Simulation summary

r2SCAN+U gives Mn2S3O12 (R-3) an average Bader charge of Mn of 1.90 e, an average Bader charge of S of 4.10 e and an average Bader charge of O of -1.34 e. r2SCAN gives RuY3La (Cm) an average Bader charge of La of 0.53 e, an average Bader charge of Y of 0.70 e and an average Bader charge of Ru of -2.65 e.